Simulation summary

Calculations on the neutral point defect Vac_Li in lithium hexafluorohafnate (Li2HfF6) (space group P-31m) (27-atom cell, chemical potentials of the pure elements) with MS2 (remark: doubtful: it includes the strain energy of another functional's geometry) yield a formation energy of 7.64 eV.